cubic NbPbO3 (space group Pm-3m) by PBEsol+DMFT → largest lasting magnetic moment of any d shell in the paramagnetic regime 0.182 μB, maximum equal-time d-shell moment 1.487 μB
L12 Pt3Mn, substitutional Ge impurity at the Mn site, 1 of 8 replaced by PBEsol+DMFT → largest lasting magnetic moment of any d shell in the paramagnetic regime 3.991 μB, maximum equal-time d-shell moment 4.092 μB
Co2Pd2Ni (space group I4mm), (110) surface, 3.7 Å film by PBEsol+DMFT → largest lasting magnetic moment of any d shell in the paramagnetic regime 1.717 μB, maximum equal-time d-shell moment 1.931 μB, quasiparticle mass renormalisation 4.982
monoclinic Y2Fe2CSn2 (space group C2/m) by PBEsol+DMFT → largest lasting magnetic moment of any d shell in the paramagnetic regime 0.286 μB, maximum equal-time d-shell moment 1.776 μB, quasiparticle mass renormalisation 1.306
tetragonal NiCo2Ru (space group P4/mmm), substitutional Au impurity at the Ru site, 25% Au doping by PBEsol+DMFT → largest lasting magnetic moment of any d shell in the paramagnetic regime 0.900 μB, maximum equal-time d-shell moment 1.673 μB
monoclinic Au2Pd3Cr (space group P2/m) by PBEsol+DMFT → largest lasting magnetic moment of any d shell in the paramagnetic regime 4.254 μB, maximum equal-time d-shell moment 4.352 μB
orthorhombic Al3NiFe4 (space group Cmmm) by PBEsol+DMFT → largest lasting magnetic moment of any d shell in the paramagnetic regime 0.651 μB, maximum equal-time d-shell moment 1.825 μB, quasiparticle mass renormalisation 1.802
VWPt6 (space group P-6m2) by PBEsol+DMFT → largest lasting magnetic moment of any d shell in the paramagnetic regime 0.670 μB, maximum equal-time d-shell moment 1.982 μB
Li2Mn2TiSe6 (space group P-31m) by PBEsol+DMFT → largest lasting magnetic moment of any d shell in the paramagnetic regime 3.814 μB, maximum equal-time d-shell moment 3.952 μB
monoclinic SnNiCu2O4 (space group P2/m), neutral O self-interstitial, 32-atom simulation cell by PBEsol+DMFT → largest lasting magnetic moment of any d shell in the paramagnetic regime 1.873 μB, maximum equal-time d-shell moment 1.909 μB
211 MAX phase AlNb2C by PBEsol+DMFT → largest lasting magnetic moment of any d shell in the paramagnetic regime 0.077 μB, maximum equal-time d-shell moment 1.696 μB, quasiparticle mass renormalisation 1.080
cubic Ni4PtZr (space group F-43m) by PBEsol+DMFT → largest lasting magnetic moment of any d shell in the paramagnetic regime 0.160 μB, maximum equal-time d-shell moment 1.026 μB, quasiparticle mass renormalisation 1.576